DFT results

* negatively charged NV center in cubic SiC strained by (+2%, +0.6%, 0%): VASP (PBE) zero-field splitting D 1527 MHz, dipolar coupling b of ¹³C at C1 22.1 MHz
* CuPS3 (No. 136): r2SCAN meta-GGA energy of formation -0.17 eV/atom